DFT results

Mg9Sb2AsN3 (Cmmm) by r²SCAN+rVV10 => net moment 0.0 μB per atom
Li15CuAl16O32 (lithium copper aluminum oxide) (P3m1) by HSE06 => net moment 0.0 μB per atom
intermetallic ZnAl (P-6m2) by r2SCAN => net moment 0.0 μB per atom
KGdSnO4 (P-421m) by r2SCAN (remark: the magnetic order is undecided) => net moment 0.0 μB per atom